DFT results

When Mn₃RuIn₄Sn₄ (space group P4) is calculated with r²SCAN (remark: doubtful: it includes the strain energy of another functional's geometry), the alloy formation enthalpy from the P4/mbm parent compounds RuInSn and MnInSn is -41.94 meV atom⁻¹.